Simulation summary

At the GGA-PBEsol level, the Al_Pt defect in orthorhombic AgPt2Y5 [Fmmm, no. 69] (1-in-8 replacement) shows a N(E) within ~0.4 eV of EF of 1.063 states/eV per atom.
According to GGA-PBEsol, a (10-10)-oriented surface of hexagonal Ga6LaCa2 [P6/mmm, no. 191] (12.7 Å thick layer) has an E_vac − EF of 4.12 eV.
According to r²SCAN+D3(BJ), the Lu_Y defect in monoclinic YBa2B2O6Cl [P21/m, no. 11] (1-in-4 replacement) (remark: doubtful: it includes the strain energy of another functional's geometry) has a ΔE_sub of 0.17 eV.
At the GGA-PBEsol level, the neutral V_Co defect (next to 5 Co, 2 Ni and 6 Ti) in monoclinic NiCo6Ti5 [C2/m, no. 12] (24-atom supercell) shows a N(E) within ~0.4 eV of EF of 0.811 states/eV per atom.
At the HISS level, the Cu_Ni defect (next to 8 Al and 6 Ni) in tetragonal Al4Ni3Ru [P4/mmm, no. 123] (1-in-12 replacement) shows a N(E) within ~0.4 eV of EF of 0.289 states/eV per atom.
At the r²SCAN level, a (100)-oriented surface of tetragonal Al2Pd5Y [I4/mmm, no. 139] (6.1 Å thick layer) (remark: doubtful) shows an E_vac − EF of 4.15 eV.
At the HSE level, the Pb_Sr defect in tetragonal PdSrF4 [I4/mcm, no. 140] (1-in-4 replacement) shows a ΔE_sub of 5.06 eV.
According to rVV10, the Bi_Ti defect (site 2 of 2) in trigonal SnTi2TaSe8 [P3m1, no. 156] (Bi doping level: 25%) has a N(E) within ~0.4 eV of EF of 0.460 states/eV per atom.
According to PBEsol+DMFT, trigonal Bi2NiAu [P-3m1, no. 164] has a largest long-lived d-shell local moment in the paramagnetic state of 0.043 Bohr magnetons, a maximum instantaneous local moment of a d shell of 0.952 Bohr magnetons and a ratio of the quasiparticle effective mass to the band mass of 1.146.
According to AM05, a (10-10)-oriented surface of trigonal Zn3ZrY2 [P-3m1, no. 164] (12.6 Å thick layer) (remark: doubtful: it includes the strain energy of another functional's geometry) has a surface energy of 1.61 J m⁻².
At the r²SCAN level, monoclinic GaAl9Mn3 [C2/m, no. 12] (middle dopant pair) shows a closest separation of the Ga atom pair of 4.056 Å.
At the SevenNet-l3i5 (machine-learned potential) level, tetragonal IrV8 [I4/mmm, no. 139] shows an E_f of -0.14 eV per atom.